DFT results

amorphous InGaZnO4, O atom (bonded to 1 In, 1 Ga and 2 Zn; 3.04 Å from the defect) at an O vacancy holding one H (charge -1; as H on metal; the missing O was bonded to 1 In, 1 Ga and 1 Zn; nearest metals In at 1.9 Å, Ga at 2.1 Å, Zn at 2.1 Å, Ga at 2.8 Å and Ga at 3.2 Å)
functional: LAK on r2SCAN geometries
remark: such values missed their lab check; a learned potential made the glass; it may ionize in a larger cell; metals trap two of the electrons, and in HSE06 such forms are almost never as stable as charge +1
C_Q(¹⁷O): -2.91 MHz